Calculated properties

Crystal & Space group & Case & Method & Remark & Result \\
\hline
BaLaCoRuO$_{6}$ & I$\bar{4}$, tetragonal & - & MACE-MPA-0 (machine-learned potential) & - & lowest zone-centre optic mode frequency (negative when imaginary) -83.22 1/cm \\
Bi2Ge3O9 & P63/m & -3.6% biaxial strain in the (11-20) plane, other dimensions held & rev-vdW-DF2 & - & directional harmonic mean hole mass ⟨1/m$_{h}$*⟩⁻¹ 1.175 m₀; total energy per atom referenced to zero strain 19.60 meV per atom; avg. in-plane stress (+ = tension) -6.018 GPa \\
Ta$_{4}$OsFe$_{3}$ & P4/mmm, tetragonal & - & PBEsol & - & E$_{f}$ -0.21 eV atom⁻¹ \\
TiNi$_{4}$ & R$\bar{3}$m, rhombohedral & - & BEEF-vdW & - & N(E) within ~0.2 eV of E$_{F}$ 1.521 states/eV per atom; spin polarisation near the Fermi level -51.29 %; maximum site-projected spin moment 0.617 μB \\
WTaCo$_{8}$Al$_{2}$ & P3m1, trigonal & - & r2SCAN & doubtful & E$_{f}$ -0.11 eV atom⁻¹ \\
TiNi5Cu2 & I4/mmm & -1.6% biaxial strain in the (001) plane & r2SCAN & - & lattice constant a 3.539 angstrom; lattice parameter c 14.11 angstrom; crystallographic density D$_{x}$ 8.805 g/cm^3; average nearest-neighbour interatomic distance 2.488 angstrom; shortest Ti–neighbor distance in the first coordination shell 2.502 angstrom; maximum first-shell bond length around titanium 2.506 angstrom \\
Zn$_{4}$HgS$_{4}$Te & Cm, monoclinic & - & r2SCAN & - & electron effective mass m* 0.14 m₀ \\
Sb2STe2 & P2/m & - & SevenNet-0+D3(BJ) (machine-learned potential) & - & E$_{f}$ -0.18 eV atom⁻¹ \\
LaIrC$_{2}$ & P4$_{1}$, tetragonal & - & PET-OMat-S (machine-learned potential) & - & lowest zone-centre optic mode frequency (negative when imaginary) 40.49 1/cm \\
CoPt$_{5}$ & P4/mmm, tetragonal & - & MACE-MPA-0 (machine-learned potential) & - & lowest zone-centre optic mode frequency (negative when imaginary) 53.86 1/cm \\
TiW$_{2}$ & P6$_{3}$/mmc, hexagonal & - & r2SCAN+SOC & - & N(E) within ~0.4 eV of E$_{F}$ 0.556 states/eV per atom \\
La2CoNiC & P4/mmm & - & HSE06 & - & K$_{0}$ 99 GPa \\
Ti$_{2}$TaRu$_{3}$ & Cmmm, orthorhombic & - & PBEsol & - & N(E) within ~0.2 eV of E$_{F}$ 0.634 states/eV per atom \\
S & P2$_{1}$/c, monoclinic & [001] axis strained uniaxially by -3.6% & PET-OMAD-S+D3(BJ) (machine-learned potential) & - & total energy per atom referenced to zero strain 1.584 meV per atom; uniaxial stress (tension positive) -0.682 GPa \\
A15 V3Si & Pm-3n & -0.75% uniaxial strain along [111] & LDA & - & N(E) within ~0.2 eV of E$_{F}$ 1.533 states/eV per atom \\
Mn3Co4Pt & P-4m2 & - & PBEsol & doubtful & average volume per atom 11.4 Å³/atom \\